crystal	symmetry	case	functional	remark	result
Zr3IrGa5	P-62m, No. 189	-	PET-OMat-S (machine-learned potential)	-	elastic tensor component C44 88.92 GPa; Poisson's ratio (Hill) 0.274; v_L (polycrystal) 4.885 km s⁻¹; isotropic aggregate V_S 2.725 km s⁻¹; Debye temperature derived from elastic moduli 346.4 K
Co4Pt5Ni	P4/mmm, No. 123	(110) facet, slab thickness = 5.7 Å	HSE06	doubtful: it includes the strain energy of another functional's geometry	surface energy 1.83 J/m2